{"compound": "(0001) surface of β-Si3N4 covered with NH2 (6.0 nm⁻²) and NH (6.0 nm⁻²)", "system": "reaction N-H* + SiMe2(OMe)2 → N-SiMe2(OMe)* + MeOH (first ligand exchange), periodic cell with a 1.50 nm² cross section", "method": "r2SCAN+rVV10", "remark": "charges from the smooth valence density", "transition-state Bader charge of the reacting nitrogen atom [e]": -1.89, "transition-state Bader charge of the reacting hydrogen atom [e]": 0.56, "transition-state Bader charge of the reacting silicon atom [e]": 2.94, "transition-state Bader charge of the reacting oxygen atom [e]": -1.25}